| crystal | symmetry | system | theory | result | lab value |
|---|---|---|---|---|---|
| Fe2O(BO3) warwickite | P21/c, monoclinic | - | r2SCAN+U | incompressibility 155 GPa | - |
| ZrTi2Ni | Cmcm, orthorhombic | - | r2SCAN, intrinsic part, bands filled at 300 K | collinear spin Hall conductivity from r2SCAN with spins parallel to the spin current 31 ħ/e S/cm; r2SCAN SHC -28 ħ/e S/cm | - |
| Y3Zr2N4 | C2/m, monoclinic | - | r2SCAN meta-GGA | principal plasma energy ratio ħω_p,mid/ħω_p,max 0.94; flat-surface absorptance averaged over the solar spectrum 54 %; visible light transmission (VLT) at 10 nm film thickness 44 %; plasmonic FOM (−Re ε/Im ε) at 633 nm 0.00; 633 nm reflectivity 43 %; ΔR between polarizations at 633 nm 33 points | - |
| chalcopyrite copper gallium telluride | - | - | Slack's formula on r2SCAN's elastic constants | lattice thermal conductivity estimated with the Slack equation at 300 K 3.8 W/m-K | thermal conductivity 0.064 W/(cm K) (chalcopyrite) |
| CsMgAlF6 | Imma | - | r2SCAN+rVV10 | shear modulus 45 GPa; Young's modulus E 110 GPa | - |
| ZrSnO4 | Cmmm, orthorhombic | (110) facet | r2SCAN+rVV10 | surface energy 1.59 J m-2 | - |
| Ni2Sb3 | P63/mmc, hexagonal | - | r2SCAN meta-GGA | net magnetization 0.00 μB per atom | - |
| Cs2Cd2S3 | C2/m | - | HSE06 hybrid DFT | theoretical bandgap 2.42 eV | - |